* LuKTe2 (I4/mcm): DFT-PBEsol calculated band gap 1.5 eV
* orthorhombic NbZrHf2O8 (Pmm2, #25): revTPSS calculated band gap 0.0 eV
* monoclinic ScLi2AsS4 (C2/m, #12): GW (G0W0 from PBE) calculated band gap 2.3 eV
* rhombohedral ordered Hf0.2Zr0.8N (R-3m, #166), ε_[0001] = +3%, uniaxial: WC calculated band gap 0.0 eV